Simulation summary

1. pristine CoSi₂(111) terminated by a complete Si–Co–Si triple layer, N atom (bonded to 2 C and Ta; N-C 1.45 to 1.46 Å, N-Ta 1.98 Å) of intact adsorbed Ta(NMe2)5, at a coverage of 0.91/nm²: r2SCAN ΔSCF on r2SCAN+rVV10 geometries (remark: not checked against measurements; at best metastable, as a reacted form is lower) initial-state part of the N 1s shift (relative to N bonded to 2 C and Ta in gaseous Ta(NMe2)5, a mean over 5 such atoms, after adding the adsorbate-free surface's work function) 2.71 eV
2. pristine monoclinic ZrO₂(1̄11), N atom (bonded to N and O) of intact adsorbed N2O, at a coverage of 0.75/nm²: r2SCAN ΔSCF on r2SCAN+rVV10 geometries (remark: not checked against measurements) initial-state part of the N 1s shift (relative to N bonded to N and O in gaseous N2O) 0.69 eV
3. (11̄00) GaN capped with SiO₂, N atom (bonded to 1 Si at 1.76 Å and 3 Ga at 1.92 to 2.02 Å; 2.0 Å from the defect's centre; 0.9 Å into the GaN from the interface) at a Ga dangling bond (backed by three N) (charge 0; spin moment 1 μB; 0.6 Å into the GaN from the interface) in a stack: PBEsol ΔSCF on HSE06 geometries (remark: atoms' shifts narrowly missed their lab check; one small model of the interface) initial-state contribution to the N 1s core-level shift relative to the mean line position inside defect-free GaN -0.37 eV, total N 1s BE shift minus its initial-state part (ref. mean line inside defect-free GaN) 0.29 eV
4. pristine α-Al₂O₃(0001), N atom (bonded to H, and to O and Al of the surface; donating an H bond to O) of intact adsorbed NH, at a coverage of 0.73/nm²: r2SCAN ΔSCF on r2SCAN+rVV10 geometries (remark: not checked against measurements) initial-state component of the N 1s binding energy shift with respect to N coordinated by 3 H atoms in gaseous NH₃ 0.80 eV
5. wurtzite GaN, nearest-neighbor Zn(Ga)–Fᵢ pair, charge 0, atom: N with 1 F at 1.53 Å and 3 Ga at 1.94 to 2.00 Å, 1.5 Å from the defect: r2SCAN ΔSCF (remark: such values missed their lab check) initial-state component of the nitrogen 1s XPS chemical shift, referenced to the defect-free host 2.00 eV
6. (0001) GaN capped with Al₂SiO₅, N atom (bonded to 1 Si at 1.78 Å and 3 Ga at 2.00 to 2.01 Å; bonded to the added Si; 1.5 Å into the GaN from the interface at the Ga face (0001) of GaN) at a Ga dangling bond (backed by three N) with Si in place of the Ga (charge +1; spin moment 1 μB; 1.0 Å into the GaN from the interface at the Ga face (0001) of GaN) in a stack: PBEsol ΔSCF on HSE06 geometries (remark: atoms' shifts narrowly missed their lab check; one small model of the interface) initial-state contribution to the N 1s core-level shift relative to the mean line position inside defect-free GaN 0.81 eV, total N 1s BE shift minus its initial-state part (ref. mean line inside defect-free GaN) 0.08 eV
7. uncovered, distorted (100) face of TaN in its cubic phase, N atom (bonded to 2 C and Si) of intact adsorbed SiH(NMe2)3, at a coverage of 0.65/nm²: r2SCAN ΔSCF on r2SCAN+rVV10 geometries (remark: its lab check passed, but had no case like this; the thin slab distorts; the surface is metastable, as it has a lower form; the slab is probably too thin, so it may be 0.4 eV off) initial-state contribution to the N 1s core-level shift relative to the substrate peak -1.05 eV
8. Ge(100)-(2×1), with one H on each dimer atom, N atom (in F2N; bonded to 2 F, and to Ge of the surface) of reacted NF3 (split into F2N (on Ge) and F (on Ge)), coverage 0.78 per nm²: r2SCAN ΔSCF on r2SCAN+rVV10 geometries (remark: not checked against measurements; other products may be lower) initial-state component of the N 1s binding energy shift with respect to N coordinated by 3 F atoms in gaseous NF₃ -4.32 eV
9. bare zinc-blende ZnS(110), N atom (bonded to 2 C, and to Zn of the surface) of intact adsorbed pyridine, at a coverage of 0.82/nm²: r2SCAN ΔSCF on r2SCAN+rVV10 geometries (remark: not checked against measurements) initial-state part of the N 1s shift (relative to N bonded to 2 C in gaseous pyridine) 2.39 eV